Relaxed structures from a DFT study of interstitial H at the Si core of the 30° Shockley partial in SiC (F-43m)

They can include metastable forms and reference structures, such as a clean host or a free molecule. Learned potentials proposed many of the starting structures, and made any amorphous part.

The defect in the dipole's cell (C288HSi288, net moment 0.9 μB), relaxed in r2SCAN:
577
Lattice="16.4965 -15.1155 0.7512 15.6266 15.1155 -0.6638 0 0 12.3218" pbc="T T T"
C 9.608 7.229 -0.273
Si 20.335 5.349 -0.169
C 20.321 7.226 -0.173
Si 11.403 7.852 -0.19
Si 22.09 7.861 -0.227
C 11.423 9.75 -0.17
C 16.852 2.197 -0.055
Si 13.271 2.824 -0.091
Si 18.611 2.832 -0.081
C 13.222 4.711 -0.144
C 18.571 4.715 -0.126
Si 15.001 5.337 -0.124
C 14.986 7.224 -0.135
Si 16.765 7.85 -0.13
C 16.771 9.737 -0.106
Si 13.219 10.369 -0.11
Si 18.548 10.362 -0.124
C 18.569 12.247 -0.072
Si 11.668 0.3 0.043
Si 16.933 0.312 0.032
C 13.267 12.263 -0.039
Si 15.068 12.897 -0.02
C 9.974 -0.364 0.117
C 13.502 -2.836 0.168
Si 9.99 -2.251 0.231
Si 20.628 -2.192 0.179
C 22.521 -5.335 0.318
C 24.324 -2.764 0.332
Si 8.253 -4.814 0.367
Si 24.313 -4.69 0.387
C 8.274 -2.995 0.362
C 6.463 -5.392 0.454
Si 4.707 -2.234 0.548
Si 26.151 -2.197 0.637
C 4.735 -0.338 0.659
Si 3.05 0.319 0.744
C 31.68 -0.321 0.845
C 26.311 -0.296 0.913
Si 29.929 0.32 0.895
C 3.237 2.21 0.915
Si 5.061 2.821 0.976
Si 26.536 2.901 1.124
C 5.099 4.713 1.06
C 24.756 2.34 1.234
C 26.546 4.766 1.165
Si 6.907 5.318 1.191
Si 8.71 7.868 1.242
C 7.368 -0.502 1.261
Si 24.717 0.521 1.268
C 8.785 2.145 1.319
C 10.525 4.701 1.328
Si 22.992 5.387 1.287
C 22.984 7.252 1.297
Si 10.567 2.808 1.385
Si 21.263 2.85 1.397
C 15.902 4.711 1.425
C 21.235 4.729 1.364
Si 12.314 5.332 1.38
Si 17.674 5.339 1.414
C 12.304 7.226 1.363
C 17.657 7.223 1.405
Si 14.092 7.849 1.403
Si 19.43 7.851 1.378
C 14.105 9.742 1.429
C 19.43 9.731 1.398
Si 15.893 10.368 1.445
C 23.094 -0.303 1.476
C 14.179 2.195 1.472
C 19.515 2.205 1.464
Si 15.949 2.824 1.473
C 15.933 12.259 1.507
Si 17.721 12.894 1.496
C 12.525 -0.325 1.621
C 17.847 -0.318 1.587
Si 9.002 0.269 1.573
Si 14.28 0.309 1.584
Si 19.598 0.32 1.553
C 14.401 -12.901 1.692
Si 16.189 -12.27 1.672
C 16.232 -10.381 1.732
Si 18.021 -9.753 1.744
Si 16.222 -4.719 1.741
C 16.175 -2.834 1.691
Si 12.611 -2.209 1.709
Si 17.944 -2.205 1.687
Si 12.695 -9.733 1.778
C 12.691 -7.856 1.797
C 18.034 -7.864 1.767
Si 14.468 -7.229 1.767
Si 19.823 -7.239 1.803
C 14.447 -5.347 1.755
C 19.814 -5.346 1.783
Si 10.889 -4.733 1.818
Si 21.6 -4.716 1.831
C 10.856 -2.853 1.783
C 21.561 -2.821 1.765
Si 7.36 -2.303 1.842
Si 23.338 -2.17 1.784
C 23.416 -7.886 1.92
Si 9.136 -7.246 1.897
C 9.125 -5.38 1.91
C 25.22 -5.33 1.965
Si 5.576 -4.763 2.009
C 5.589 -2.893 2.037
Si 27.025 -4.731 2.11
Si 5.799 0.274 2.115
C 27.062 -2.826 2.185
Si 28.882 -2.218 2.259
C 2.189 -0.326 2.277
Si 0.445 0.316 2.325
C 29.009 -0.318 2.412
Si 27.284 0.343 2.507
C 5.989 2.153 2.507
C 27.371 2.233 2.644
Si 25.664 5.386 2.73
H 24.747 0.485 2.774
Si 7.818 2.744 2.782
Si 23.882 2.932 2.823
C 7.814 4.663 2.767
C 23.885 4.781 2.813
Si 9.607 5.319 2.841
C 9.608 7.228 2.808
C 22.164 2.225 2.94
C 13.219 4.707 2.937
Si 20.337 5.351 2.911
C 14.987 7.224 2.946
C 20.323 7.231 2.906
Si 11.402 7.853 2.89
Si 16.767 7.851 2.95
Si 22.092 7.869 2.851
C 11.42 9.753 2.91
Si 22.226 0.346 3.037
C 11.482 2.183 2.968
C 16.855 2.198 3.023
Si 13.264 2.819 2.991
Si 18.613 2.833 2.998
C 18.573 4.716 2.953
Si 15 5.335 2.957
C 16.777 9.741 2.974
Si 13.216 10.37 2.971
Si 18.558 10.367 2.956
C 13.259 12.265 3.042
C 18.6 12.259 3.007
C 15.191 -0.321 3.129
C 20.502 -0.312 3.12
Si 11.585 0.302 3.135
Si 16.942 0.312 3.111
Si 15.059 12.896 3.061
C 17.06 -12.904 3.201
Si 18.859 -12.274 3.213
C 13.512 -2.841 3.248
Si 15.272 -2.205 3.219
C 9.791 -0.344 3.217
Si 13.533 -12.26 3.251
C 13.567 -10.374 3.303
C 18.906 -10.384 3.285
Si 20.704 -9.763 3.341
Si 15.35 -9.746 3.281
C 15.355 -7.861 3.303
Si 17.138 -7.233 3.304
C 11.786 -5.358 3.343
C 17.122 -5.347 3.29
Si 13.554 -4.721 3.296
Si 18.902 -4.72 3.307
C 18.858 -2.832 3.251
Si 9.945 -2.218 3.316
Si 20.629 -2.198 3.266
C 10.032 -7.869 3.409
C 20.722 -7.866 3.357
Si 11.804 -7.233 3.35
Si 22.517 -7.241 3.433
C 22.522 -5.331 3.399
C 24.328 -2.746 3.413
C 6.455 -5.374 3.534
Si 8.218 -4.734 3.454
Si 24.316 -4.683 3.468
C 8.18 -2.818 3.454
Si 4.768 -2.243 3.624
Si 26.174 -2.193 3.733
C 4.947 -0.35 3.715
Si 3.149 0.304 3.806
C 31.652 -0.322 3.925
Si 29.909 0.321 3.983
C 3.261 2.198 3.988
Si 5.076 2.81 4.049
C 26.411 -0.311 4.061
C 5.105 4.708 4.133
Si 26.547 2.91 4.226
Si 24.789 0.521 4.275
C 26.55 4.771 4.252
Si 6.909 5.316 4.267
Si 8.709 7.869 4.322
C 8.751 2.126 4.418
C 24.78 2.34 4.361
C 10.517 4.692 4.411
C 21.233 4.729 4.443
Si 22.99 5.39 4.371
C 12.302 7.223 4.442
C 22.983 7.254 4.372
C 14.182 2.195 4.55
C 19.511 2.204 4.543
Si 10.553 2.794 4.473
Si 21.259 2.849 4.487
C 15.902 4.71 4.504
Si 12.311 5.327 4.461
Si 17.675 5.338 4.494
C 17.656 7.222 4.485
Si 14.091 7.848 4.482
Si 19.429 7.849 4.458
C 14.105 9.741 4.507
C 19.427 9.728 4.482
Si 15.893 10.367 4.523
C 23.189 -0.281 4.631
Si 14.284 0.308 4.646
Si 19.588 0.319 4.641
Si 15.951 2.824 4.551
C 15.935 12.26 4.581
Si 17.724 12.895 4.567
C 12.532 -0.328 4.669
C 17.839 -0.319 4.667
C 14.393 -12.901 4.772
Si 16.184 -12.268 4.752
C 16.229 -10.38 4.812
Si 18.019 -9.75 4.825
C 18.033 -7.861 4.848
Si 14.468 -7.228 4.849
C 14.447 -5.346 4.838
Si 16.222 -4.719 4.823
C 10.857 -2.858 4.838
C 16.173 -2.834 4.774
C 21.573 -2.812 4.848
Si 12.611 -2.212 4.776
Si 17.941 -2.204 4.769
Si 8.931 0.261 4.824
Si 12.697 -9.73 4.862
C 12.692 -7.854 4.881
Si 19.823 -7.236 4.884
C 19.816 -5.343 4.864
Si 10.89 -4.736 4.885
Si 21.604 -4.711 4.913
Si 23.359 -2.166 4.888
C 23.417 -7.887 4.999
Si 9.136 -7.248 4.957
C 9.126 -5.384 4.955
C 25.219 -5.331 5.046
Si 5.572 -4.768 5.1
Si 7.337 -2.296 5.104
Si 27.025 -4.733 5.196
C 5.577 -2.902 5.15
C 27.061 -2.836 5.278
Si 28.881 -2.216 5.348
C 2.201 -0.324 5.32
Si 0.452 0.316 5.381
Si 5.722 0.291 5.368
C 29.019 -0.319 5.517
Si 27.285 0.338 5.615
C 5.956 2.177 5.605
C 7.34 -0.49 5.683
C 27.384 2.231 5.733
C 7.808 4.672 5.848
Si 25.657 5.395 5.814
Si 7.799 2.759 5.873
Si 23.878 2.929 5.913
C 23.878 4.787 5.892
Si 9.605 5.321 5.922
C 9.608 7.229 5.888
Si 22.09 7.861 5.931
C 11.499 2.185 6.045
C 22.154 2.229 6.02
C 13.222 4.711 6.017
C 18.571 4.714 6.034
Si 15.001 5.337 6.037
Si 20.336 5.349 5.992
C 14.986 7.224 6.026
C 20.321 7.226 5.986
Si 16.765 7.85 6.03
Si 11.404 7.851 5.97
C 11.424 9.748 5.99
Si 18.548 10.362 6.036
Si 22.229 0.348 6.13
C 16.852 2.197 6.104
Si 13.271 2.824 6.069
Si 18.611 2.831 6.08
C 16.771 9.737 6.055
Si 13.22 10.368 6.051
C 18.569 12.247 6.089
C 13.269 12.261 6.121
Si 15.07 12.896 6.141
C 15.175 -0.32 6.211
C 20.493 -0.306 6.187
Si 11.668 0.3 6.204
Si 16.934 0.311 6.192
C 17.063 -12.904 6.274
Si 13.536 -12.26 6.337
Si 18.863 -12.275 6.288
C 13.502 -2.836 6.329
C 18.857 -2.832 6.33
Si 15.265 -2.204 6.299
Si 20.627 -2.192 6.345
C 9.974 -0.364 6.277
C 13.569 -10.374 6.386
C 18.908 -10.385 6.359
Si 20.706 -9.768 6.417
Si 15.35 -9.746 6.363
C 15.357 -7.861 6.384
C 20.723 -7.87 6.436
Si 11.799 -7.227 6.432
Si 17.138 -7.233 6.385
C 11.777 -5.35 6.424
C 17.123 -5.347 6.371
Si 13.549 -4.718 6.377
Si 18.903 -4.719 6.387
Si 9.99 -2.251 6.392
C 10.023 -7.851 6.491
Si 22.516 -7.244 6.513
C 22.52 -5.335 6.48
Si 8.253 -4.814 6.528
C 8.274 -2.995 6.523
C 24.321 -2.763 6.499
C 6.463 -5.392 6.613
Si 24.313 -4.689 6.551
Si 4.707 -2.234 6.708
Si 26.149 -2.18 6.811
C 4.735 -0.338 6.819
Si 3.05 0.319 6.904
C 31.687 -0.322 7.004
C 26.302 -0.283 7.103
Si 29.939 0.319 7.058
C 3.238 2.21 7.075
Si 5.061 2.82 7.137
C 5.1 4.713 7.221
Si 26.526 2.901 7.299
C 26.546 4.768 7.329
C 7.368 -0.502 7.422
C 24.752 2.351 7.419
Si 6.907 5.317 7.352
Si 8.71 7.868 7.403
C 8.785 2.145 7.479
Si 10.567 2.808 7.546
C 10.525 4.701 7.489
C 21.233 4.732 7.525
Si 12.314 5.332 7.541
Si 22.989 5.396 7.45
C 12.304 7.225 7.524
C 22.982 7.259 7.456
Si 19.43 7.851 7.538
C 14.179 2.195 7.633
C 19.511 2.206 7.626
Si 15.949 2.824 7.633
Si 21.261 2.851 7.565
C 15.902 4.711 7.585
Si 17.674 5.339 7.575
C 17.657 7.224 7.565
Si 14.092 7.849 7.564
C 14.106 9.741 7.59
C 19.43 9.731 7.558
Si 15.893 10.367 7.606
C 17.842 -0.318 7.746
C 23.086 -0.308 7.66
Si 9.002 0.269 7.733
Si 14.28 0.309 7.744
Si 19.592 0.32 7.716
C 15.935 12.259 7.668
Si 17.722 12.894 7.657
Si 16.19 -12.27 7.833
Si 17.942 -2.204 7.848
C 12.525 -0.325 7.782
Si 24.724 0.531 7.753
C 14.405 -12.902 7.853
C 16.233 -10.381 7.893
Si 18.021 -9.753 7.905
Si 12.693 -9.732 7.941
C 18.033 -7.864 7.928
Si 14.468 -7.228 7.928
C 14.447 -5.347 7.916
C 19.812 -5.347 7.945
Si 16.222 -4.719 7.902
C 10.856 -2.853 7.944
C 16.173 -2.834 7.852
C 21.557 -2.824 7.927
Si 12.611 -2.209 7.87
C 12.692 -7.855 7.959
Si 19.822 -7.239 7.964
Si 10.889 -4.732 7.979
Si 21.599 -4.716 7.992
Si 7.36 -2.303 8.003
Si 23.332 -2.165 7.952
C 23.417 -7.887 8.081
Si 9.135 -7.243 8.058
C 9.125 -5.378 8.071
C 25.221 -5.332 8.126
Si 5.576 -4.763 8.169
C 5.59 -2.892 8.198
Si 27.027 -4.731 8.27
C 27.066 -2.833 8.344
Si 5.798 0.274 8.276
Si 28.886 -2.218 8.419
C 2.192 -0.326 8.438
Si 0.448 0.316 8.486
C 29.031 -0.321 8.571
Si 27.301 0.328 8.659
C 5.989 2.153 8.668
C 27.38 2.227 8.804
Si 7.818 2.744 8.943
C 7.814 4.663 8.927
Si 25.661 5.391 8.892
Si 23.885 2.955 8.985
C 23.876 4.804 8.975
Si 9.607 5.319 9.002
C 9.609 7.227 8.969
Si 22.092 7.872 9.012
C 11.482 2.183 9.129
C 22.162 2.228 9.102
C 13.219 4.707 9.098
C 18.572 4.717 9.114
Si 15 5.335 9.118
Si 20.336 5.354 9.072
C 14.987 7.224 9.107
C 20.322 7.233 9.067
Si 11.403 7.851 9.05
Si 16.767 7.851 9.111
C 16.777 9.741 9.135
C 11.422 9.75 9.07
Si 13.217 10.369 9.132
Si 18.558 10.367 9.117
Si 22.215 0.337 9.205
C 16.853 2.198 9.184
Si 13.264 2.819 9.152
Si 18.611 2.833 9.159
C 13.261 12.263 9.203
C 18.6 12.258 9.168
Si 15.061 12.896 9.222
C 15.189 -0.321 9.29
C 20.485 -0.31 9.282
Si 11.585 0.302 9.296
Si 16.939 0.312 9.271
C 17.062 -12.904 9.362
Si 13.534 -12.262 9.412
Si 18.86 -12.274 9.374
C 18.907 -10.384 9.446
Si 15.35 -9.746 9.442
C 13.511 -2.841 9.409
C 18.854 -2.833 9.412
Si 15.271 -2.205 9.38
Si 20.625 -2.195 9.427
C 9.791 -0.343 9.378
C 13.568 -10.375 9.464
Si 20.704 -9.763 9.501
C 15.356 -7.861 9.464
C 20.723 -7.866 9.518
Si 11.804 -7.231 9.511
Si 17.138 -7.233 9.465
C 11.786 -5.357 9.504
C 17.122 -5.347 9.451
Si 13.554 -4.721 9.457
Si 18.902 -4.719 9.467
Si 9.945 -2.218 9.477
C 10.032 -7.864 9.571
Si 22.517 -7.241 9.593
C 22.523 -5.331 9.56
Si 8.218 -4.732 9.615
Si 24.316 -4.682 9.628
C 8.179 -2.817 9.615
C 24.332 -2.75 9.571
C 6.455 -5.372 9.695
Si 4.769 -2.243 9.785
Si 26.178 -2.19 9.885
C 4.947 -0.35 9.876
Si 3.149 0.303 9.968
C 31.659 -0.323 10.087
Si 29.916 0.319 10.141
Si 24.775 0.529 10.116
C 3.262 2.198 10.15
C 26.422 -0.316 10.197
Si 5.076 2.81 10.21
C 5.105 4.708 10.294
Si 26.54 2.908 10.377
C 26.552 4.773 10.41
Si 6.909 5.316 10.428
C 24.782 2.346 10.5
Si 22.987 5.398 10.531
C 22.981 7.26 10.536
Si 8.71 7.868 10.482
C 8.751 2.126 10.579
Si 10.553 2.794 10.634
Si 21.257 2.852 10.641
C 10.517 4.692 10.572
C 21.231 4.733 10.604
Si 12.311 5.327 10.622
C 12.302 7.223 10.604
C 17.656 7.223 10.647
Si 14.091 7.848 10.644
Si 19.429 7.85 10.62
C 19.428 9.729 10.643
C 14.181 2.195 10.711
C 19.508 2.206 10.704
Si 15.95 2.824 10.712
C 15.902 4.711 10.666
Si 17.675 5.339 10.655
C 14.106 9.741 10.669
Si 15.893 10.367 10.685
C 15.935 12.259 10.743
Si 17.724 12.895 10.728
C 12.532 -0.328 10.83
C 17.833 -0.319 10.829
C 23.198 -0.272 10.766
Si 14.284 0.308 10.807
Si 19.579 0.32 10.798
C 14.398 -12.901 10.932
Si 16.185 -12.268 10.913
C 16.172 -2.835 10.935
Si 12.611 -2.212 10.937
Si 17.939 -2.204 10.929
C 16.231 -10.38 10.973
Si 12.697 -9.729 11.021
Si 18.019 -9.75 10.985
C 12.693 -7.853 11.042
C 18.034 -7.861 11.009
Si 14.469 -7.228 11.01
Si 19.824 -7.236 11.044
C 14.447 -5.346 10.999
C 19.816 -5.342 11.025
Si 10.89 -4.735 11.046
Si 16.222 -4.719 10.984
C 10.857 -2.858 10.999
C 21.574 -2.81 11.006
Si 23.361 -2.149 11.033
Si 8.931 0.261 10.985
Si 9.135 -7.245 11.118
C 9.126 -5.382 11.117
Si 21.605 -4.708 11.072
C 23.417 -7.887 11.16
C 25.22 -5.332 11.205
Si 5.573 -4.768 11.262
C 5.577 -2.902 11.312
Si 7.337 -2.296 11.265
Si 27.025 -4.735 11.353
C 27.064 -2.838 11.433
Si 28.882 -2.216 11.506
C 2.201 -0.324 11.483
Si 0.451 0.316 11.544
Si 5.722 0.291 11.53
C 29.017 -0.318 11.672
Si 27.28 0.338 11.736
C 7.34 -0.49 11.844
C 5.956 2.177 11.767
C 27.384 2.229 11.885
Si 7.799 2.759 12.034
Si 23.882 2.928 12.037
C 7.808 4.672 12.009
C 23.879 4.786 12.048
Si 25.658 5.395 11.969
Si 9.605 5.321 12.083
C 11.499 2.185 12.207
C 22.155 2.231 12.173
C 20.491 -0.307 12.341
Si 22.222 0.348 12.251
C 17.063 -12.904 12.436
Si 18.863 -12.275 12.449
C 15.175 -0.32 12.374
Si 13.536 -12.261 12.493
C 13.569 -10.375 12.545
C 18.908 -10.385 12.521
Si 15.35 -9.746 12.523
C 15.357 -7.861 12.545
Si 17.138 -7.233 12.546
C 17.123 -5.347 12.532
Si 13.549 -4.718 12.538
Si 18.903 -4.719 12.547
C 18.858 -2.832 12.49
Si 15.265 -2.204 12.461
Si 20.706 -9.768 12.578
C 20.723 -7.87 12.597
Si 11.8 -7.227 12.592
C 11.777 -5.35 12.585
C 10.024 -7.851 12.651
Si 22.516 -7.244 12.673
